Computed values

transition-state theory on PBE0-D3(BJ) predicts that the gas-phase reaction AlH2(OiPr) → AlH3 + Me2CO (remark: not checked against measurements; the saddle lies below the separated products) has a log10 of the high-pressure rate constant in s⁻¹ (200 °C) of -2.7, a log10 of the high-pressure rate constant in s⁻¹ (300 °C) of 0.8 and a log10 of the high-pressure rate constant in s⁻¹ (400 °C) of 3.3.
hybrid DFT (HSE06) predicts that interstitial Pd diffusion in monoclinic gallium oxide (path: the lowest for long-range travel along one line, charge +2) (remark: not checked against measurements) has a migration barrier of 1.07 eV.
transition-state theory on r²SCAN-D4//PBE0-D3(BJ) predicts that the gas-phase reaction Ga(iPr)Cl2 → GaHCl2 + propene (remark: not checked against measurements) has a log10 of the high-pressure rate constant in s⁻¹ (200 °C) of -7.6, a log10 of the high-pressure rate constant in s⁻¹ (300 °C) of -4.0 and a log10 of the high-pressure rate constant in s⁻¹ (400 °C) of -1.4.
DFT (r2SCAN) gives an In atom (neighbours O at 2.06, 2.08, 2.10 and 2.27 Å; nearest metal Ga at 3.02 Å; 1.94 Å from the defect) at an O vacancy (charge +1; the missing O was bonded to 1 In and 2 Ga; nearest metals Ga at 1.7 Å, In at 1.9 Å, Ga at 2.3 Å, Ga at 3.2 Å and Ga at 3.4 Å) in amorphous In-Ga oxide (In:Ga = 1:5) (remark: not checked against measurements; a learned potential made the glass; this method's Ga and In couplings were 30 to 70% too small in two measured radicals; the isotropic part lacks core polarization; this form is never the stable one in HSE06) an isotropic ¹¹⁵In hyperfine coupling of 1167 MHz, a principal ¹¹⁵In hyperfine value (smallest in size) of 1114 MHz, a principal ¹¹⁵In hyperfine value (middle in size) of 1126 MHz and a principal ¹¹⁵In hyperfine value (largest in size) of 1260 MHz.
hybrid DFT (HSE06) gives one H trapped in an O vacancy in amorphous InGaZnO$_4$ (mean over 3 sites with 1 In + 2 Ga + 1 Zn around the site) (remark: a learned potential made the glass; not checked against measurements; leaves out levels buried in the valence band; some of its traps are shallow in r2SCAN, and may ionise in a larger cell) a filled Kohn-Sham defect level relative to the conduction band minimum (charge -1) of -0.62 eV.
transition-state theory on r²SCAN+rVV10 predicts that MoCl5 adsorbed on a full inhibitor layer of pyridine (bound by pyridine → C5H4N* + ½ H2; 4.7 per nm²) on bare W(110) (1.48 nm² cell, gas at 10 Pa) (remark: not checked against measurements; each molecule is taken to wait as the bound ion; the adsorbed precursor is ionized, so this holds only at about one per cell; with estimated vibrations) has a log10 of the equilibrium fractional coverage by the intact molecule, ignoring reactions (400 °C) of 0.0.
r²SCAN+rVV10 gives a superlattice of alternating rutile TiO$_2$ and GeO$_2$ layers in the (100) orientation (P2/m symmetry, alternating blocks of 3 and 3 cation planes, mechanically free) (remark: not checked against measurements) a mean bond length of Ti of 1.945 Å, a shortest bond of Ti of 1.920 Å, an effective coordination number of Ti of 6, a largest displacement of Ti from its ideal site of 0.09 Å, a mean bond length of Ge of 1.897 Å and a shortest bond of Ge of 1.893 Å.
ωB97X-D3(BJ) gives gaseous Bi(vinyl)2 (name: divinylbismuth) a zero-point energy of 2.261 eV.
HISS predicts that the N-for-O substitution in amorphous In-Zn oxide with 1 In to every 1 Zn (relative to half a molecule each of N$_2$ and O$_2$, electron chemical potential at the CBM, O site with original nearest neighbours Zn at 1.87, 1.95 Å and In at 2.03 Å) (remark: a learned potential made the glass; not checked against measurements, and a related check on crystals missed; one site in one model) has a formation energy (charge +1) of 5.62 eV and a formation energy (charge -1) of 3.92 eV.
HSE06 on r²SCAN+rVV10 geometries gives the polar Pca2₁ phase of ZrO$_2$ doped with N on 3.12% of anion sites and compensated by vacancies on 1.56% of O sites (mechanically free Zr$_{32}$O$_{61}$N$_2$ cell, single-domain switching by way of Pbcm, oxygen traversing the cation layers) (remark: not checked against measurements) a switching barrier of 175.2 meV per formula unit.
r²SCAN + SOC gives ScRhSi$_2$ [Pnma] (relaxed using the r2SCAN functional, b the shortest axis and c the longest) a product ρλ of resistivity and mean free path (constant mean free path, along a) of 40.1 ×10⁻¹⁶ Ω m², a product ρλ of resistivity and mean free path (constant mean free path, along b) of 23.2 ×10⁻¹⁶ Ω m², a product ρλ of resistivity and mean free path (constant mean free path, along c) of 130 ×10⁻¹⁶ Ω m² and a product ρλ of resistivity and mean free path (constant mean free path, from the conductivity's mean over directions) of 39.7 ×10⁻¹⁶ Ω m².
DFT (r2SCAN) gives Ga-Zn-O in the amorphous phase, cation composition Ga:Zn = 1:5 (remark: a learned potential made the glass; not checked against measurements) a mean electron effective mass of 0.240 m_e.
DFT (PBEsol) predicts that TiO$_2$ in the rutile structure with Ti partially replaced by Al and Ta (1 and 1, respectively, in 8 formula units) (film orientation: (001), biaxial strain: +2%, space group: Cm, configuration: lowest in energy found, axes: ideal rutile with a ≤ b, conditions: single domain, 0 K, fixed strain) (remark: the same calculation in r2SCAN+rVV10 missed its lab check; the cell is polar, so this may be a frozen ferroelectric's response; undoped rutile TiO2 comes out much too soft) has a lowest principal static permittivity of 87.2, a middle principal static permittivity of 133 and a highest principal static permittivity of 650.
r²SCAN+rVV10 predicts that the reaction Cl* + H* → HCl(g) (recombinative desorption) at the two atoms of one dimer (Si-Cl and Si-H) on otherwise H-passivated Si(001) 2×1 strained −1.5% in plane (2.29 nm² simulation cell) (remark: the saddle may be that of another motion) has a Cl-H distance at the transition state (a bond that the reaction forms) of 1.28 Å, a Si-H distance at the transition state (a bond that the reaction breaks) of 3.93 Å, a Si-Cl distance at the transition state (a bond that the reaction breaks) of 2.92 Å and a lower bound on the transition state's imaginary frequency of 125 cm-1.
r²SCAN+rVV10//rev-vdW-DF2 predicts that the reaction CH3C(N)NCO* → CH3CN* + NCO* on Cu(111) (remark: not checked against measurements) has a reaction energy (each species adsorbed separately) of -0.22 eV.
optB88-vdW//rev-vdW-DF2 gives adsorbed NCCN on Ir(211) (remark: the same calculation in rev-vdW-DF2 missed its lab check) a formation energy (against NH3(g), CH4(g) and H2(g)) of 4.55 eV.